{"formula": "Ba3Ge2Si2", "sg": "C2/m", "xc": "r²SCAN", "3p-projected electron count per Si site in the occupied bands": 3.2, "occupied Si 3p band centre relative to E_F [eV]": -3.10}